Crystal, Symmetry, Functional, Remark, Result
Mn3P4O14, "P-1, no. 2", r²SCAN+U, -, formation energy -2.32 eV/atom
Fe-Ir compound FeIr5, "P-62m, no. 189", DFT (r2SCAN), -, N(EF) 1.03 per eV per atom
barium copper chromium sulfide (BaCuCrS3), "Cmcm, no. 63", DFT (r2SCAN), -, local magnetic moment on Cr 2.92 Bohr magnetons
manganese chromium tungsten oxide (MnCr2WO8), "Cmmm, no. 65", r²SCAN+U, -, shear modulus of elasticity 117 GPa; Young modulus 299 GPa; Poisson ratio (ν) 0.28; ρ_calc 6.44 g/cc; inverse volume compressibility 227 GPa; universal anisotropy index (5G_V/GR + KV/KR − 6) 2.0
Y12Fe6Sn, Im-3, DFT (r2SCAN), -, net magnetization 0.22 T; spin polarization of the density of states at the Fermi level -11 %
Cs2CaTe2, Ibam, hybrid DFT (HSE06), -, computed smallest valence-to-conduction band separation at the same k-point 3.36 eV; computed band gap in the presence of spin-orbit coupling 2.98 eV; computed lowest direct bandgap including spin-orbit interaction 3.26 eV
cesium cadmium zinc oxide (Cs2CdZn2O4), "C2/m, no. 12", DFT (r2SCAN), -, dNN(Zn–O) 1.94 angstrom; dNN(Cd–O) 2.30 angstrom; dNN(Cs–O) 3.09 angstrom
calcium cobalt rhodium nitride (Ca2CoRhN2), "Pmmm, no. 47", DFT (r2SCAN), "metallic, and in good metals electrons carry most of the heat", ratio of bulk modulus to shear modulus 2.03; longitudinal wave velocity 6.20 km/s; shear sound velocity 3.38 km/s; mean acoustic wave velocity 3.77 km/s; θD 450 K; minimum lattice contribution to the thermal conductivity 1.2 W/mK
potassium silver indium fluoride (K2AgInF6), "R-3, no. 148", DFT (r2SCAN), -, E above hull 14 meV/atom; energy of cohesion 3.83 eV/atom; ρ_calc 4.14 g/cc
ThCu2Si2, I4/mmm, DFT (r2SCAN), -, Th 6d partial density of states at the Fermi level per eV per Th atom 0.36; Th 5f partial density of states at the Fermi level per eV per Th atom 0.30; Cu 3d partial density of states at the Fermi level per eV per Cu atom 0.071; Si 3p partial density of states at the Fermi level per eV per Si atom 0.17
Ga2RaSiS6, "P1, no. 1", r²SCAN shifted to the HSE06 gap, -, refractive index for 589 nm light polarised at an angle of 37° to the a-axis 2.33; refractive index at 589 nm in a direction 39° from the b axis 2.33; refractive index at 589 nm in a direction 51° from the b axis 2.37
In-Al compound In2Al, "I4/mcm, no. 140", DFT (r2SCAN), -, elastic modulus c11 63.9 GPa; elastic modulus c12 44.6 GPa; elastic modulus c13 42.3 GPa; elastic modulus c33 67.0 GPa; elastic modulus c44 6.6 GPa; elastic modulus c66 9.5 GPa
cesium cerium neptunium telluride (Cs3Ce2NpTe6), "C2/m, no. 12", hybrid DFT (HSE06), -, computed energy gap 1.93 eV
Y2O2Te, "Fddd, no. 70", DFT (r2SCAN), -, compression modulus 109 GPa
Co-Al compound Co7Al3, "C2/m, no. 12", DFT (r2SCAN), -, shear modulus of elasticity 108 GPa; Young modulus 270 GPa; Poisson ratio (ν) 0.25; ρ_calc 7.17 g/cc; inverse volume compressibility 178 GPa; universal anisotropy index (5G_V/GR + KV/KR − 6) 0.88
Ba-Cu-In compound BaCu2In5, "Immm, no. 71", DFT (r2SCAN), -, unscreened plasma energy of the conduction electrons 4.75 eV; minimum unscreened plasma energy over polarizations 4.14 eV; energy of the lowest-lying plasmon 11.03 eV; LSPR quality factor −ε′/ε″ (λ = 633 nm) 0.53; solar energy absorption of an opaque layer 31 %; luminous transmittance of a 10 nm thick film 17 %
CdH3SI3, "Pm, no. 6", r²SCAN+rVV10, -, conduction-band density-of-states effective mass 0.30 m_0; conduction band effective density of states Nc at 300 K 4.2e+18 cm⁻³; ΔE to next CB 1.18 eV; hole effective mass mh* 1.8 m_0; DOS effective mass m*_DOS (holes) 4.8 m_0; effective valence band density of states (300 K) 2.7e+20 cm⁻³
C7H3AgN2O6, "P2_1/c, no. 14", r²SCAN+rVV10, -, average volume per atom 10.3 Å3/atom
gadolinium platinum arsenide (GdPtAs), "P6_3/mmc, no. 194", DFT (r2SCAN), -, average Bader volume of Gd 16.8 Å³; average Bader volume of Pt 23.8 Å³; average Bader volume of As 21.2 Å³
Ti-Mo-Au-Al compound TiMoAuAl, "Pmmm, no. 47", DFT (r2SCAN), -, elastic modulus c11 224 GPa; elastic modulus c12 163 GPa; elastic modulus c13 142 GPa; elastic modulus c22 264 GPa; elastic modulus c23 111 GPa; elastic modulus c33 293 GPa
Mg2Au6Sn, C2/m, DFT (r2SCAN), -, N(EF) 0.28 per eV per atom
TlCuHfSeS2, Cmcm, DFT (r2SCAN), -, dNN(Cu–S) 2.27 angstrom; dNN(Cu–Se) 2.45 angstrom; dNN(Hf–S) 2.57 angstrom; dNN(Tl–Se) 3.28 angstrom
Ti3Co2Ag, P4/mmm, DFT (r2SCAN), -, absorption cross section per unit volume of a small sphere in water from 400 to 700 nm 11 μm²/μm³; absorption cross section per unit volume of a small sphere in water from 700 to 1350 nm 6.3 μm²/μm³
Y4Ni3Pd, Pm, DFT (r2SCAN), -, CIELAB lightness L* 80; CIELAB a* 1; CIELAB yellow-blue coordinate b* 2; chroma in the CIE L*a*b* colour space 2